- In2CS [R3m], +1% biaxial strain in the (0001) plane: GGA-PBEsol volume per atom 20.9 A^3/atom
- HfCo₃P₂ [P6/mmm, no. 191]: DFT-LDA (remark: doubtful: it includes the strain energy of another functional's geometry) formation energy from the elements -0.81 eV per atom
- Pb₂BiNbO₆ [Amm2, no. 38], ε_biax = -2% in the (010) plane: r2SCAN meta-GGA lattice parameter along the a axis 7.876 Å, lattice parameter b 6.523 Å, c 6.475 Å, calculated density 8.110 g/cc, average nearest-neighbor distance 2.069 Å, distance from niobium to the closest atom in its first coordination shell 1.824 Å
- ordered Sn₀.₅Si₀.₅O₂ [P3̄m1, no. 164]: r2SCAN meta-GGA (remark: doubtful) reciprocal of the direction-averaged inverse hole effective mass 2.329 m0
- ordered Ta₁.₅Nb₁.₅Ge [R32, no. 155]: GGA-PBEsol formation energy from the elements -0.27 eV per atom
- ZrCoH3 [Cmcm]: PW91 density of states within about 0.2 eV of the Fermi energy 0.495 states/eV per atom
- Pb₃C₂Ge [P3m1, no. 156], uniaxial strain ε = +1.5% along [0001]: r²SCAN+rVV10 density of states within about 0.2 eV of the Fermi energy 0.222 states/eV per atom
- CdZn2SSe2 [P3m1], at 1 GPa: HSE06@PBE calculated lowest direct band-gap energy E_dir 2.280 eV
- GeBiSbTe₄, two-dimensional (2D) nanosheet, uniaxial strain ε_xx = +1.5%, x ∥ shortest lattice vector: GGA-PBEsol (remark: doubtful) conduction band minimum below the vacuum level 4.34 eV
- wurtzite-derived zinc silicon nitride, ε_biax = +1% in the (010) plane: PET-MAD-S 1.6 (machine-learned potential) volume per atom 10.4 A^3/atom
- fluorite-type nickel disilicide, uniaxial strain ε = -2.25% along [110]: GFN1-xTB (tight binding) min. optical phonon freq. at Γ (imag. as negative) 129.8 cm-1
- Fe₃Co₂Mn [P4/mmm, no. 123], ε_biax = -2% in the (001) plane: GGA-PBE lattice parameter along the a axis 2.774 Å, c 8.747 Å, calculated density 8.393 g/cc, average nearest-neighbor distance 2.440 Å, distance from manganese to the closest atom in its first coordination shell 2.438 Å, maximum distance from Mn to its first-shell neighbors 2.438 Å